Calculated properties

With r2SCAN+rVV10//rev-vdW-DF2, we obtain for the reaction MoCp(CO)2(NO)* → Mo(CO)2(NO)* + (Cp)* on Mo(110) precovered with 11.4 H per nm² (periodic surface cell of 1.75 square nanometres) (remark: the same calculation in rev-vdW-DF2 missed its lab check on clean surfaces' barriers; DFT didn't follow the whole path; the clean surface's value is doubtful) an ETS(covered) − ETS(clean), both relative to the gas phase of 2.52 eV.
Calculations on the reaction Ru(EtCp)(dmpd)* → Ru(dmpd)* + (EtCp)* on Ru(0001) precovered with 7.5 O per nm² (1.59 nm² cell, dmpd: 2,4-dimethylpentadienyl) with RPBE//rev-vdW-DF2 (remark: DFT didn't follow the whole path; the clean surface's value is doubtful; it binds differently on the clean surface) yield an ETS(covered) − ETS(clean), both relative to the gas phase of 0.25 eV.